Within PET-MAD-S 1.6 (machine-learned potential), InSrNaF6 (space group No. 149) is found to have a Voigt–Reuss–Hill shear modulus of 20.05 GPa, a VRH Young's modulus of 53.39 GPa, a single-crystal elastic constant C11 of 78.30 GPa, a single-crystal elastic constant C12 of 45.20 GPa, a single-crystal elastic constant C13 of 43.92 GPa and a single-crystal elastic constant C33 of 58.38 GPa.